K2Na4Be2O5 (P42/mnm), n-type carriers / HSE06 + SOC / Seebeck coefficient at 600 K (doping 1e+18 per cm³): -480 μV/K / Seebeck coefficient at 600 K (doping 1e+19 per cm³): -285 μV/K / Seebeck coefficient at 600 K (doping 1e+20 per cm³): -115 μV/K
CaAgInF6 (P42nm), p-type transport / r²SCAN + SOC (remark: The holes are so heavy that they may hop rather than move in bands, which the calculation assumes) / Seebeck coefficient at 600 K (doping 1e+18 per cm³): 823 μV/K / Seebeck coefficient at 600 K (doping 1e+19 per cm³): 625 μV/K / Seebeck coefficient at 600 K (doping 1e+20 per cm³): 426 μV/K / Seebeck coefficient at 600 K (doping 1e+21 per cm³): 222 μV/K
Ca3(AsO4)2 (R-3m), electrons / r²SCAN + SOC / Seebeck coefficient at 600 K (doping 1e+18 per cm³): -481 μV/K / Seebeck coefficient at 600 K (doping 1e+19 per cm³): -286 μV/K / Seebeck coefficient at 600 K (doping 1e+20 per cm³): -116 μV/K
Cs2LiPO4 (Cmc21), holes / r²SCAN + SOC (remark: The holes are so heavy that they may hop rather than move in bands, which the calculation assumes) / Seebeck coefficient at 600 K (doping 1e+18 per cm³): 818 μV/K / Seebeck coefficient at 600 K (doping 1e+19 per cm³): 620 μV/K / Seebeck coefficient at 600 K (doping 1e+20 per cm³): 422 μV/K / Seebeck coefficient at 600 K (doping 1e+21 per cm³): 224 μV/K
orthorhombic GeS2 (Fdd2), holes / HSE06 + SOC (remark: The holes are so heavy that they may hop rather than move in bands, which the calculation assumes) / Seebeck coefficient at 600 K (doping 1e+18 per cm³): 822 μV/K / Seebeck coefficient at 600 K (doping 1e+19 per cm³): 624 μV/K / Seebeck coefficient at 600 K (doping 1e+20 per cm³): 425 μV/K / Seebeck coefficient at 600 K (doping 1e+21 per cm³): 227 μV/K
SrNb2O4 (Pbcm), p-type transport / HSE06 + SOC / Seebeck coefficient at 600 K (doping 1e+18 per cm³): 529 μV/K / Seebeck coefficient at 600 K (doping 1e+19 per cm³): 333 μV/K / Seebeck coefficient at 600 K (doping 1e+20 per cm³): 152 μV/K / Seebeck coefficient at 600 K (doping 1e+21 per cm³): 49 μV/K
Cd7ZnTe8 (F-43m), n-type carriers / HSE06 + SOC / Seebeck coefficient at 600 K (doping 1e+18 per cm³): -297 μV/K / Seebeck coefficient at 600 K (doping 1e+19 per cm³): -127 μV/K
NbV3O10 (P-4m2), n-type carriers / HSE06 + SOC / Seebeck coefficient at 600 K (doping 1e+18 per cm³): -708 μV/K / Seebeck coefficient at 600 K (doping 1e+19 per cm³): -510 μV/K / Seebeck coefficient at 600 K (doping 1e+20 per cm³): -311 μV/K / Seebeck coefficient at 600 K (doping 1e+21 per cm³): -117 μV/K
double perovskite Ba2CaMoO6, p-type transport / r²SCAN + SOC / Seebeck coefficient at 600 K (doping 1e+18 per cm³): 828 μV/K / Seebeck coefficient at 600 K (doping 1e+19 per cm³): 630 μV/K / Seebeck coefficient at 600 K (doping 1e+20 per cm³): 431 μV/K / Seebeck coefficient at 600 K (doping 1e+21 per cm³): 234 μV/K
Ag2HgSiTeSe3 (Cm), p-type transport / r²SCAN + SOC (remark: The undoped crystal's own electrons and holes change the coefficient by 10 μV/K or more up to 10¹⁹ per cm³ at 600 K and up to 10²⁰ at 900 K, and the second set's often at heavier doping and lower temperature too. Those values, of which some even have their sign reversed, hang on the gap, and on giving electrons and holes the same relaxation time. r2SCAN usually makes a gap too narrow. HSE06 gives these bands a gap of 0.81 eV) / Seebeck coefficient at 600 K (doping 1e+18 per cm³): -60 μV/K / Seebeck coefficient at 600 K (doping 1e+19 per cm³): 404 μV/K / Seebeck coefficient at 600 K (doping 1e+20 per cm³): 273 μV/K / Seebeck coefficient at 600 K (doping 1e+21 per cm³): 92 μV/K
BTe (R-3m), n-type carriers / HSE06 + SOC / Seebeck coefficient at 600 K (doping 1e+18 per cm³): -686 μV/K / Seebeck coefficient at 600 K (doping 1e+19 per cm³): -488 μV/K / Seebeck coefficient at 600 K (doping 1e+20 per cm³): -298 μV/K / Seebeck coefficient at 600 K (doping 1e+21 per cm³): -125 μV/K
Sn2Se3S (P-1), p-type transport / r²SCAN + SOC (remark: The undoped crystal's own electrons and holes change the coefficient by 10 μV/K or more up to 10¹⁸ per cm³ at 600 K and up to 10¹⁹ at 900 K, and the second set's often at heavier doping and lower temperature too. Those values, of which some even have their sign reversed, hang on the gap, and on giving electrons and holes the same relaxation time. r2SCAN usually makes a gap too narrow. HSE06 gives these bands a gap of 1.06 eV) / Seebeck coefficient at 600 K (doping 1e+18 per cm³): 570 μV/K / Seebeck coefficient at 600 K (doping 1e+19 per cm³): 563 μV/K / Seebeck coefficient at 600 K (doping 1e+20 per cm³): 368 μV/K / Seebeck coefficient at 600 K (doping 1e+21 per cm³): 172 μV/K
YAg2ScO4 (P-3m1), p-type transport / HSE06 + SOC / Seebeck coefficient at 600 K (doping 1e+18 per cm³): 834 μV/K / Seebeck coefficient at 600 K (doping 1e+19 per cm³): 635 μV/K / Seebeck coefficient at 600 K (doping 1e+20 per cm³): 437 μV/K / Seebeck coefficient at 600 K (doping 1e+21 per cm³): 239 μV/K
B1 BaTe, p-type transport / r²SCAN + SOC / Seebeck coefficient at 600 K (doping 1e+18 per cm³): 587 μV/K / Seebeck coefficient at 600 K (doping 1e+19 per cm³): 390 μV/K / Seebeck coefficient at 600 K (doping 1e+20 per cm³): 205 μV/K / Seebeck coefficient at 600 K (doping 1e+21 per cm³): 92 μV/K
K2CuAs (Cmcm), holes / r²SCAN + SOC (remark: The undoped crystal's own electrons and holes change the coefficient by 10 μV/K or more up to 10¹⁸ per cm³ at 900 K, and the second set's often at heavier doping and lower temperature too. Those values hang on the gap, and on giving electrons and holes the same relaxation time. r2SCAN usually makes a gap too narrow. HSE06 gives these bands a gap of 1.87 eV) / Seebeck coefficient at 600 K (doping 1e+18 per cm³): 754 μV/K / Seebeck coefficient at 600 K (doping 1e+19 per cm³): 556 μV/K / Seebeck coefficient at 600 K (doping 1e+20 per cm³): 360 μV/K / Seebeck coefficient at 600 K (doping 1e+21 per cm³): 175 μV/K
PbLa3VO8 (Cmcm), p-type transport / r²SCAN + SOC / Seebeck coefficient at 600 K (doping 1e+18 per cm³): 774 μV/K / Seebeck coefficient at 600 K (doping 1e+19 per cm³): 576 μV/K / Seebeck coefficient at 600 K (doping 1e+20 per cm³): 377 μV/K / Seebeck coefficient at 600 K (doping 1e+21 per cm³): 176 μV/K
C16H16CdN6O8 (P-1), p-type transport / HSE06 + SOC / Seebeck coefficient at 600 K (doping 1e+18 per cm³): 724 μV/K / Seebeck coefficient at 600 K (doping 1e+19 per cm³): 526 μV/K / Seebeck coefficient at 600 K (doping 1e+20 per cm³): 326 μV/K / Seebeck coefficient at 600 K (doping 1e+21 per cm³): 112 μV/K
AgAlP2S6 (C2), electrons / r²SCAN + SOC / Seebeck coefficient at 600 K (doping 1e+18 per cm³): -510 μV/K / Seebeck coefficient at 600 K (doping 1e+19 per cm³): -317 μV/K / Seebeck coefficient at 600 K (doping 1e+20 per cm³): -161 μV/K / Seebeck coefficient at 600 K (doping 1e+21 per cm³): -115 μV/K
Ga2AlAsTe3 (Cm), electrons / r²SCAN + SOC (remark: The undoped crystal's own electrons and holes change the coefficient by 10 μV/K or more up to 10¹⁸ per cm³ at 600 K and up to 10¹⁹ at 900 K, and the second set's often at heavier doping and lower temperature too. Those values hang on the gap, and on giving electrons and holes the same relaxation time. r2SCAN usually makes a gap too narrow. HSE06 gives these bands a gap of 0.75 eV) / Seebeck coefficient at 600 K (doping 1e+18 per cm³): -344 μV/K / Seebeck coefficient at 600 K (doping 1e+19 per cm³): -352 μV/K / Seebeck coefficient at 600 K (doping 1e+20 per cm³): -181 μV/K / Seebeck coefficient at 600 K (doping 1e+21 per cm³): -64 μV/K
PdF4 (Fdd2), n-type carriers / r²SCAN + SOC (remark: The undoped crystal's own electrons and holes change the coefficient by 10 μV/K or more up to 10¹⁹ per cm³ at 900 K, and the second set's often at heavier doping and lower temperature too. Those values hang on the gap, and on giving electrons and holes the same relaxation time. r2SCAN usually makes a gap too narrow. HSE06 gives these bands a gap of 2.97 eV; The electrons are so heavy that they may hop rather than move in bands, which the calculation assumes) / Seebeck coefficient at 600 K (doping 1e+18 per cm³): -846 μV/K / Seebeck coefficient at 600 K (doping 1e+19 per cm³): -647 μV/K / Seebeck coefficient at 600 K (doping 1e+20 per cm³): -449 μV/K / Seebeck coefficient at 600 K (doping 1e+21 per cm³): -248 μV/K
Tl3VS4 (I-43m), electrons / r²SCAN + SOC / Seebeck coefficient at 600 K (doping 1e+18 per cm³): -791 μV/K / Seebeck coefficient at 600 K (doping 1e+19 per cm³): -593 μV/K / Seebeck coefficient at 600 K (doping 1e+20 per cm³): -395 μV/K / Seebeck coefficient at 600 K (doping 1e+21 per cm³): -199 μV/K
In2Ge2O7 (Fd-3m), holes / r²SCAN + SOC / Seebeck coefficient at 600 K (doping 1e+18 per cm³): 847 μV/K / Seebeck coefficient at 600 K (doping 1e+19 per cm³): 649 μV/K / Seebeck coefficient at 600 K (doping 1e+20 per cm³): 450 μV/K / Seebeck coefficient at 600 K (doping 1e+21 per cm³): 251 μV/K
AgBiSnS3 (P21/m), n-type carriers / HSE06 + SOC / Seebeck coefficient at 600 K (doping 1e+18 per cm³): -645 μV/K / Seebeck coefficient at 600 K (doping 1e+19 per cm³): -448 μV/K / Seebeck coefficient at 600 K (doping 1e+20 per cm³): -257 μV/K / Seebeck coefficient at 600 K (doping 1e+21 per cm³): -103 μV/K
SrCrO4 (P21/c), n-type carriers / r²SCAN + SOC (remark: The electrons are so heavy that they may hop rather than move in bands, which the calculation assumes) / Seebeck coefficient at 600 K (doping 1e+18 per cm³): -866 μV/K / Seebeck coefficient at 600 K (doping 1e+19 per cm³): -668 μV/K / Seebeck coefficient at 600 K (doping 1e+20 per cm³): -469 μV/K / Seebeck coefficient at 600 K (doping 1e+21 per cm³): -270 μV/K